Relaxed structures from a DFT study of SiH3CH3 adsorbed on Si-terminated IrSi(011) (axes b < a < c) precovered with 8.9 Cl per nm²

They can include metastable forms and reference structures, such as a clean host or a free molecule. Learned potentials proposed many of the starting structures, and made any amorphous part.

A slab (CCl14H6Ir48Si49), relaxed in rev-vdW-DF2 with the first 48 atoms held:
118
Lattice="13.176 0 0 -5.5698 11.9409 0 0 0 27.5" pbc="T T F"
Si 6.923 2.416 6
Si -0.296 2.818 6
Si 2.237 5.401 6
Si 8.194 5.803 6
Si -2.449 8.386 6
Si 3.507 8.788 6
Si 6.04 11.371 6
Si -1.179 11.774 6
Ir 0.398 0.6 6.788
Ir 4.62 2.107 6.788
Ir 8.888 3.585 6.788
Ir -0.066 5.092 6.788
Ir 4.201 6.571 6.788
Ir 8.423 8.078 6.788
Ir -0.485 9.556 6.788
Ir 3.737 11.063 6.788
Ir 6.696 0.194 7.05
Ir 10.963 1.672 7.05
Ir 2.009 3.179 7.05
Ir 6.277 4.657 7.05
Ir -2.677 6.164 7.05
Ir 1.59 7.643 7.05
Ir 5.812 9.15 7.05
Ir -3.096 10.628 7.05
Si 2.703 0.961 7.837
Si 8.66 1.364 7.837
Si 11.193 3.947 7.837
Si 3.973 4.349 7.837
Si 6.506 6.932 7.837
Si -0.713 7.334 7.837
Si 1.82 9.917 7.837
Si 7.777 10.319 7.837
Si 12.434 0.724 8.916
Si 5.215 1.126 8.916
Si 7.747 3.709 8.916
Si 0.528 4.111 8.916
Si 3.061 6.694 8.916
Si 9.018 7.096 8.916
Si -1.625 9.68 8.916
Si 4.331 10.082 8.916
Ir 10.131 0.415 9.704
Ir 1.222 1.894 9.704
Ir 5.444 3.401 9.704
Ir 9.712 4.879 9.704
Ir 0.758 6.386 9.704
Ir 5.025 7.864 9.704
Ir -3.929 9.371 9.704
Ir 0.339 10.849 9.704
Ir -1.368 2.981 9.881
Ir 2.835 4.493 9.88
Ir 7.527 1.527 9.989
Ir 7.111 5.97 9.963
Ir -1.834 7.493 9.983
Ir 2.437 8.965 9.997
Ir 6.644 10.453 9.95
Ir -2.245 11.938 9.986
Si 3.502 2.291 10.739
Si 9.529 2.665 10.714
Si -1.181 5.264 10.746
Si -4.526 11.604 10.745
Si 4.807 5.629 10.774
Si 7.325 8.251 10.769
Si 0.159 8.622 10.789
Si 2.619 11.268 10.758
Si 6.054 2.497 11.84
Si 8.623 5.086 11.825
Si 3.943 8.04 11.829
Si -3.268 8.513 11.841
Si -0.73 11.055 11.845
Si 0.126 2.112 11.897
Si 1.399 5.486 11.862
Si 5.215 11.456 11.858
Ir 10.978 1.821 12.447
Ir 2.134 3.284 12.477
Ir 6.781 0.294 12.632
Ir 6.34 4.766 12.576
Ir -2.605 6.27 12.593
Ir 1.658 7.742 12.625
Ir 5.897 9.241 12.569
Ir -0.521 4.323 12.747
Ir -3.026 10.773 12.663
Ir 7.488 11.802 12.717
Ir 8.39 2.844 12.793
Ir 7.979 7.36 12.848
Ir 3.275 10.276 12.775
Ir 4.142 1.383 12.855
Ir 3.746 5.848 12.869
Ir -0.948 8.828 12.855
Si 9.118 0.655 13.621
Si 1.798 1.089 13.621
Si 10.438 3.871 13.636
Si 4.199 3.644 13.726
Si -0.372 6.57 13.669
Si 5.755 6.914 13.704
Si 8.111 9.641 13.656
Si 1.057 9.92 13.698
Cl 5.532 0.651 14.721
Cl 7.157 3.764 14.694
Cl 9.369 6.587 14.719
Cl 2.489 6.776 14.748
Cl 4.66 9.57 14.683
Cl -2.187 9.806 14.756
Cl 1.469 1.306 15.646
Cl 9.235 0.628 15.681
Cl 10.65 3.756 15.685
Cl -0.494 6.565 15.735
Cl 7.918 9.797 15.709
Cl 4.099 3.66 15.791
Cl 5.851 6.808 15.769
Cl 1.166 9.833 15.765
H -1.502 11.866 17.214
H 6.332 2.034 17.349
H 6.988 0.481 17.917
C 6.298 1.301 18.168
Si 4.555 0.651 18.426
H 3.608 1.771 18.708
H 6.668 1.791 19.08
H -1.054 11.642 19.579

A slab (CCl14H6Ir48Si49), relaxed in rev-vdW-DF2 with the first 48 atoms held:
118
Lattice="13.176 0 0 -5.5698 11.9409 0 0 0 27.5" pbc="T T F"
Si 6.923 2.416 6
Si -0.296 2.818 6
Si 2.237 5.401 6
Si 8.194 5.803 6
Si -2.449 8.386 6
Si 3.507 8.788 6
Si 6.04 11.371 6
Si -1.179 11.774 6
Ir 0.398 0.6 6.788
Ir 4.62 2.107 6.788
Ir 8.888 3.585 6.788
Ir -0.066 5.092 6.788
Ir 4.201 6.571 6.788
Ir 8.423 8.078 6.788
Ir -0.485 9.556 6.788
Ir 3.737 11.063 6.788
Ir 6.696 0.194 7.05
Ir 10.963 1.672 7.05
Ir 2.009 3.179 7.05
Ir 6.277 4.657 7.05
Ir -2.677 6.164 7.05
Ir 1.59 7.643 7.05
Ir 5.812 9.15 7.05
Ir -3.096 10.628 7.05
Si 2.703 0.961 7.837
Si 8.66 1.364 7.837
Si 11.193 3.947 7.837
Si 3.973 4.349 7.837
Si 6.506 6.932 7.837
Si -0.713 7.334 7.837
Si 1.82 9.917 7.837
Si 7.777 10.319 7.837
Si 12.434 0.724 8.916
Si 5.215 1.126 8.916
Si 7.747 3.709 8.916
Si 0.528 4.111 8.916
Si 3.061 6.694 8.916
Si 9.018 7.096 8.916
Si -1.625 9.68 8.916
Si 4.331 10.082 8.916
Ir 10.131 0.415 9.704
Ir 1.222 1.894 9.704
Ir 5.444 3.401 9.704
Ir 9.712 4.879 9.704
Ir 0.758 6.386 9.704
Ir 5.025 7.864 9.704
Ir -3.929 9.371 9.704
Ir 0.339 10.849 9.704
Ir -1.381 2.986 9.937
Ir 2.416 8.957 9.95
Ir 6.651 10.471 9.882
Ir 3.318 0.021 9.989
Ir 7.528 1.49 9.954
Ir 2.851 4.509 9.985
Ir 7.128 5.976 9.997
Ir -1.843 7.478 9.957
Si 7.311 8.279 10.723
Si 3.508 2.311 10.781
Si 9.479 2.672 10.792
Si -1.169 5.268 10.775
Si 4.847 5.657 10.782
Si 0.151 8.626 10.779
Si -4.562 11.615 10.776
Si 2.634 11.21 10.858
Si 0.178 2.125 11.82
Si 6.124 2.552 11.835
Si 8.647 5.098 11.836
Si 1.414 5.546 11.835
Si -3.286 8.493 11.825
Si -0.712 11.088 11.832
Si 5.213 11.418 11.828
Si 3.925 8.165 11.86
Ir 11.054 1.841 12.508
Ir 5.961 9.248 12.474
Ir 2.099 3.324 12.61
Ir -2.581 6.297 12.601
Ir 1.662 7.805 12.642
Ir -3.028 10.757 12.573
Ir 6.796 0.351 12.678
Ir 6.349 4.795 12.661
Ir 4.169 1.388 12.834
Ir 3.728 5.881 12.819
Ir 7.973 7.334 12.808
Ir -0.956 8.858 12.837
Ir 7.536 11.844 12.85
Ir -0.497 4.403 12.857
Ir 8.484 2.937 12.978
Ir 3.31 10.341 13.146
Si 9.09 0.713 13.407
Si 1.934 0.975 13.688
Si 4.313 3.689 13.683
Si 10.484 3.999 13.733
Si -0.382 6.668 13.71
Si 5.689 7.091 13.651
Si 8.03 9.633 13.699
Si 1.005 9.943 13.761
H 3.591 9.291 14.415
Cl 11.752 0.896 14.71
Cl 0.871 3.635 14.738
Cl 9.332 6.633 14.707
Cl 2.48 6.803 14.749
Cl -2.252 9.79 14.695
Cl 5.56 0.755 14.774
Cl 7.206 3.909 14.801
Cl 5.664 7.116 15.724
Si 3.956 10.416 15.736
H 5.432 10.411 15.724
Cl 2.024 0.856 15.755
Cl 4.178 3.732 15.751
Cl 10.557 3.841 15.807
Cl -0.542 6.663 15.775
Cl 7.992 9.643 15.769
Cl 0.793 9.799 15.831
H 9.411 0.954 16.193
H 7.779 0.219 16.304
C 8.846 0.06 16.499
H 3.488 9.254 16.541
H 3.402 11.895 17.591

A slab (CCl14H6Ir48Si49), relaxed in rev-vdW-DF2 with the first 48 atoms held:
118
Lattice="13.176 0 0 -5.5698 11.9409 0 0 0 27.5" pbc="T T F"
Si 6.923 2.416 6
Si -0.296 2.818 6
Si 2.237 5.401 6
Si 8.194 5.803 6
Si -2.449 8.386 6
Si 3.507 8.788 6
Si 6.04 11.371 6
Si -1.179 11.774 6
Ir 0.398 0.6 6.788
Ir 4.62 2.107 6.788
Ir 8.888 3.585 6.788
Ir -0.066 5.092 6.788
Ir 4.201 6.571 6.788
Ir 8.423 8.078 6.788
Ir -0.485 9.556 6.788
Ir 3.737 11.063 6.788
Ir 6.696 0.194 7.05
Ir 10.963 1.672 7.05
Ir 2.009 3.179 7.05
Ir 6.277 4.657 7.05
Ir -2.677 6.164 7.05
Ir 1.59 7.643 7.05
Ir 5.812 9.15 7.05
Ir -3.096 10.628 7.05
Si 2.703 0.961 7.837
Si 8.66 1.364 7.837
Si 11.193 3.947 7.837
Si 3.973 4.349 7.837
Si 6.506 6.932 7.837
Si -0.713 7.334 7.837
Si 1.82 9.917 7.837
Si 7.777 10.319 7.837
Si 12.434 0.724 8.916
Si 5.215 1.126 8.916
Si 7.747 3.709 8.916
Si 0.528 4.111 8.916
Si 3.061 6.694 8.916
Si 9.018 7.096 8.916
Si -1.625 9.68 8.916
Si 4.331 10.082 8.916
Ir 10.131 0.415 9.704
Ir 1.222 1.894 9.704
Ir 5.444 3.401 9.704
Ir 9.712 4.879 9.704
Ir 0.758 6.386 9.704
Ir 5.025 7.864 9.704
Ir -3.929 9.371 9.704
Ir 0.339 10.849 9.704
Ir -1.368 2.981 9.881
Ir 2.836 4.494 9.881
Ir 6.644 10.453 9.949
Ir 7.526 1.526 9.989
Ir 7.112 5.971 9.966
Ir -1.835 7.492 9.982
Ir 2.437 8.965 9.998
Ir -2.244 11.939 9.989
Si 3.5 2.294 10.737
Si 9.529 2.664 10.713
Si -1.181 5.263 10.745
Si -4.526 11.604 10.745
Si 4.808 5.629 10.773
Si 7.325 8.252 10.766
Si 0.159 8.621 10.788
Si 2.619 11.268 10.756
Si 6.053 2.493 11.839
Si 8.622 5.082 11.825
Si 3.942 8.036 11.829
Si -3.27 8.51 11.841
Si -0.73 11.051 11.846
Si 0.125 2.109 11.897
Si 1.397 5.482 11.862
Si 5.213 11.454 11.858
Ir 10.977 1.819 12.447
Ir 2.132 3.28 12.478
Ir 6.781 0.29 12.63
Ir 6.338 4.761 12.578
Ir -2.606 6.268 12.591
Ir 1.656 7.738 12.625
Ir 5.896 9.238 12.565
Ir -0.523 4.32 12.746
Ir -3.028 10.768 12.664
Ir 7.486 11.799 12.717
Ir 4.141 1.375 12.846
Ir 8.389 2.842 12.793
Ir 7.976 7.352 12.842
Ir 3.274 10.27 12.771
Ir 3.743 5.845 12.866
Ir -0.949 8.825 12.853
Si 9.117 0.651 13.622
Si 1.798 1.084 13.618
Si 10.437 3.868 13.636
Si 4.199 3.639 13.721
Si -0.373 6.567 13.668
Si 5.753 6.91 13.702
Si 8.109 9.636 13.652
Si 1.057 9.917 13.695
Cl 5.537 0.665 14.719
Cl 7.157 3.761 14.692
Cl 9.366 6.585 14.716
Cl 2.487 6.772 14.747
Cl 4.658 9.567 14.68
Cl -2.188 9.805 14.76
Cl 1.48 1.288 15.649
Cl 9.228 0.62 15.681
Cl 10.647 3.752 15.685
Cl -0.497 6.564 15.734
Cl 7.915 9.787 15.706
Cl 4.106 3.653 15.786
Cl 5.85 6.805 15.767
Cl 1.168 9.836 15.761
H -1.173 11.558 17.204
H 6.534 1.867 17.439
H 3.657 1.024 18.004
C 4.392 0.215 18.128
Si 6.097 0.911 18.502
H 1.541 11.758 18.585
H -1.519 11.508 18.948
H 6.086 1.641 19.805

A slab (CCl14H6Ir48Si49), relaxed in rev-vdW-DF2 with the first 48 atoms held:
118
Lattice="13.176 0 0 -5.5698 11.9409 0 0 0 27.5" pbc="T T F"
Si 6.923 2.416 6
Si -0.296 2.818 6
Si 2.237 5.401 6
Si 8.194 5.803 6
Si -2.449 8.386 6
Si 3.507 8.788 6
Si 6.04 11.371 6
Si -1.179 11.774 6
Ir 0.398 0.6 6.788
Ir 4.62 2.107 6.788
Ir 8.888 3.585 6.788
Ir -0.066 5.092 6.788
Ir 4.201 6.571 6.788
Ir 8.423 8.078 6.788
Ir -0.485 9.556 6.788
Ir 3.737 11.063 6.788
Ir 6.696 0.194 7.05
Ir 10.963 1.672 7.05
Ir 2.009 3.179 7.05
Ir 6.277 4.657 7.05
Ir -2.677 6.164 7.05
Ir 1.59 7.643 7.05
Ir 5.812 9.15 7.05
Ir -3.096 10.628 7.05
Si 2.703 0.961 7.837
Si 8.66 1.364 7.837
Si 11.193 3.947 7.837
Si 3.973 4.349 7.837
Si 6.506 6.932 7.837
Si -0.713 7.334 7.837
Si 1.82 9.917 7.837
Si 7.777 10.319 7.837
Si 12.434 0.724 8.916
Si 5.215 1.126 8.916
Si 7.747 3.709 8.916
Si 0.528 4.111 8.916
Si 3.061 6.694 8.916
Si 9.018 7.096 8.916
Si -1.625 9.68 8.916
Si 4.331 10.082 8.916
Ir 10.131 0.415 9.704
Ir 1.222 1.894 9.704
Ir 5.444 3.401 9.704
Ir 9.712 4.879 9.704
Ir 0.758 6.386 9.704
Ir 5.025 7.864 9.704
Ir -3.929 9.371 9.704
Ir 0.339 10.849 9.704
Ir -1.368 2.981 9.881
Ir 2.836 4.495 9.881
Ir 6.644 10.453 9.949
Ir 7.527 1.527 9.989
Ir 7.112 5.971 9.966
Ir -1.835 7.492 9.981
Ir 2.437 8.965 9.998
Ir -2.244 11.939 9.99
Si 3.5 2.294 10.737
Si 9.53 2.664 10.713
Si -1.181 5.263 10.745
Si -4.526 11.604 10.745
Si 4.808 5.629 10.773
Si 7.325 8.252 10.767
Si 0.159 8.621 10.789
Si 2.619 11.268 10.757
Si 6.054 2.494 11.839
Si 8.623 5.082 11.825
Si 3.942 8.037 11.829
Si -3.269 8.511 11.841
Si -0.73 11.052 11.846
Si 0.125 2.11 11.897
Si 1.397 5.483 11.862
Si 5.214 11.454 11.858
Ir 10.977 1.819 12.447
Ir 2.133 3.281 12.478
Ir 6.782 0.291 12.631
Ir 6.338 4.761 12.578
Ir -2.605 6.269 12.591
Ir 1.656 7.739 12.625
Ir 5.897 9.238 12.565
Ir -0.523 4.32 12.747
Ir -3.028 10.769 12.665
Ir 7.487 11.8 12.717
Ir 4.141 1.375 12.846
Ir 8.39 2.842 12.793
Ir 7.976 7.353 12.842
Ir 3.275 10.27 12.771
Ir 3.744 5.846 12.866
Ir -0.949 8.826 12.854
Si 9.118 0.652 13.622
Si 1.798 1.085 13.619
Si 10.437 3.869 13.636
Si 4.2 3.64 13.721
Si -0.373 6.568 13.668
Si 5.753 6.91 13.702
Si 8.109 9.636 13.652
Si 1.057 9.918 13.696
Cl 5.537 0.665 14.719
Cl 7.158 3.762 14.692
Cl 9.367 6.586 14.716
Cl 2.487 6.773 14.747
Cl 4.659 9.567 14.68
Cl -2.187 9.806 14.761
Cl 1.482 1.288 15.65
Cl 9.231 0.62 15.68
Cl 10.647 3.753 15.685
Cl -0.496 6.564 15.735
Cl 7.916 9.787 15.706
Cl 4.107 3.654 15.785
Cl 5.85 6.806 15.767
Cl 1.168 9.837 15.762
H -1.126 11.578 17.224
H 6.568 1.908 17.413
H 3.699 1.058 17.992
C 4.437 0.256 18.134
Si 6.139 0.966 18.491
H 1.589 11.819 18.589
H -1.471 11.566 18.969
H 6.129 1.716 19.783

A slab (CCl14H6Ir48Si49), relaxed in rev-vdW-DF2 with the first 48 atoms held:
118
Lattice="13.176 0 0 -5.5698 11.9409 0 0 0 25" pbc="T T F"
Si 6.923 2.416 6
Si -0.296 2.818 6
Si 2.237 5.401 6
Si 8.194 5.803 6
Si -2.449 8.386 6
Si 3.507 8.788 6
Si 6.04 11.371 6
Si -1.179 11.774 6
Ir 0.398 0.6 6.788
Ir 4.62 2.107 6.788
Ir 8.888 3.585 6.788
Ir -0.066 5.092 6.788
Ir 4.201 6.571 6.788
Ir 8.423 8.078 6.788
Ir -0.485 9.556 6.788
Ir 3.737 11.063 6.788
Ir 6.696 0.194 7.05
Ir 10.963 1.672 7.05
Ir 2.009 3.179 7.05
Ir 6.277 4.657 7.05
Ir -2.677 6.164 7.05
Ir 1.59 7.643 7.05
Ir 5.812 9.15 7.05
Ir -3.096 10.628 7.05
Si 2.703 0.961 7.837
Si 8.66 1.364 7.837
Si 11.193 3.947 7.837
Si 3.973 4.349 7.837
Si 6.506 6.932 7.837
Si -0.713 7.334 7.837
Si 1.82 9.917 7.837
Si 7.777 10.319 7.837
Si 12.434 0.724 8.916
Si 5.215 1.126 8.916
Si 7.747 3.709 8.916
Si 0.528 4.111 8.916
Si 3.061 6.694 8.916
Si 9.018 7.096 8.916
Si -1.625 9.68 8.916
Si 4.331 10.082 8.916
Ir 10.131 0.415 9.704
Ir 1.222 1.894 9.704
Ir 5.444 3.401 9.704
Ir 9.712 4.879 9.704
Ir 0.758 6.386 9.704
Ir 5.025 7.864 9.704
Ir -3.929 9.371 9.704
Ir 0.339 10.849 9.704
Ir 7.108 5.958 9.929
Ir -1.852 7.485 9.876
Ir -2.247 11.939 9.879
Ir 7.533 1.524 10.002
Ir -1.354 2.991 9.988
Ir 2.85 4.504 9.992
Ir 2.438 8.97 9.983
Ir 6.643 10.46 10.025
Si 9.537 2.673 10.736
Si -1.193 5.3 10.687
Si 4.858 5.645 10.738
Si 0.131 8.618 10.729
Si -4.51 11.595 10.701
Si 3.51 2.261 10.752
Si 7.327 8.214 10.841
Si 2.605 11.254 10.771
Si 0.115 2.023 11.823
Si 6.034 2.48 11.828
Si 1.35 5.444 11.816
Si 3.949 8.054 11.839
Si 5.152 11.418 11.837
Si 8.576 5.118 11.87
Si -3.319 8.428 11.912
Si -0.776 11.007 11.858
Ir -2.567 6.201 12.445
Ir -3.09 10.763 12.458
Ir 6.732 0.259 12.601
Ir 10.968 1.757 12.585
Ir 2.048 3.214 12.579
Ir 6.297 4.779 12.572
Ir 1.614 7.721 12.554
Ir 8.321 2.807 12.734
Ir -0.55 4.261 12.721
Ir 3.637 5.775 12.74
Ir -1.034 8.778 12.72
Ir 5.87 9.224 12.704
Ir 4.147 1.343 12.822
Ir 3.241 10.28 12.815
Ir 7.456 11.751 12.751
Ir 7.968 7.314 12.933
Si 8.95 0.645 13.65
Si 1.923 0.863 13.645
Si 10.343 4.01 13.577
Si -0.489 6.58 13.609
Si 5.659 6.908 13.642
Si 8.249 9.609 13.634
Si 0.947 9.858 13.638
Si 4.245 3.616 13.667
Cl 2.44 6.76 14.643
Cl 5.505 0.6 14.722
Cl 11.884 0.81 14.671
Cl 0.793 3.63 14.661
Cl 7.137 3.736 14.664
Cl 4.654 9.677 14.77
H 8.231 6.928 14.95
Cl 10.415 3.918 15.641
Cl 8.843 0.701 15.717
Cl 1.979 0.879 15.711
Cl 4.121 3.641 15.731
Cl -0.565 6.647 15.669
Cl 5.469 6.754 15.709
Cl 1.013 9.742 15.707
Cl 8.47 9.754 15.684
Si 8.567 6.66 16.476
H -3.134 6.82 16.505
H 8.16 5.249 16.68
H 6.847 8.173 17.588
C 7.795 7.689 17.85
H 8.496 8.46 18.196
H 7.602 6.994 18.683
